Computed values

| crystal | space group | theory | atomic volume [Å³ per atom] |
|---|---|---|---|
| NiFe2Si | Imm2 | PET-OMat-S (machine-learned potential) | 11.2 |
| InCuPdTi | F-43m | DFT-LDA | 15.0 |
| Ga5PdSc | P4/mmm | DFT-LDA | 16.4 |
| LiCa2AlO4 | I-42m | GGA-PBEsol | 13.8 |